{"compound": "ordered RbSbS₀.₅TeSe₀.₅", "space_group": "P1", "method": "DFT-HSE06", "remark": "doubtful: it includes the strain energy of another functional's geometry", "mixing energy relative to Rb₂Sb₂SSe₃ and Rb₂Sb₂STe₃ in the P1 structure [meV per atom]": 14.66}
{"compound": "Rb2Sb2STeSe2", "space_group": "P1", "method": "r²SCAN+D3(BJ)", "remark": "doubtful: it includes the strain energy of another functional's geometry", "mixing energy relative to Rb₂Sb₂SSe₃ and Rb₂Sb₂STe₃ in the P1 structure [meV per atom]": 6.676}